Computed values

r2SCAN meta-GGA predicts that a Hf-for-Al substitution in alpha-Al2O3 (q = -1) has a nearest-neighbor Hf–O distance (3 O atoms) of 2.02 angstrom, a force constant k of the Hf–O stretch (3 nearest O atoms) of 13.1 eV/Å², a Hf–O distance (4th to 6th nearest O atoms) of 2.21 angstrom and a Hf–O stretching force constant for the 4th to 6th nearest O atoms of 4.7 eV/Å².